Calculated properties

B3LYP-D4/C-PCM predicts that the aqueous cleavage of the Si-O bond of Si(OSiH3)(OH)2-OH (a cluster model of SiO2) by HF2⁻ with NH4⁺ (3 further explicit waters, etchant at 1 mol/L, its parts already together, associative path) (remark: this method missed its lab check) has a Gibbs energy rise at 25 °C (between the two points that set ωB97M-V's barrier) of 46.3 kJ/mol.